DFT results

Task: estimate the r²SCAN result for an O atom (neighbours Ga at 1.89 Å (which has 4 O), In at 2.07 Å (5 O), In at 2.26 Å (4 O); 3.91 Å from the defect) at an O vacancy holding one H (charge 0; as H on metal; the missing O was bonded to 2 In and 2 Zn; nearest metals In at 2.1 Å, Zn at 2.4 Å, In at 2.4 Å, Zn at 2.6 Å and Ga at 4.1 Å) in amorphous InGaZnO4 of low density (5.24 g/cm³) (remark: a learned potential made the glass; this form is never the stable one in HSE06).
Answer: s-like net spin within the atom's PAW radius 0.007 electrons and p-orbital spin population in the atom's PAW sphere 0.058 electrons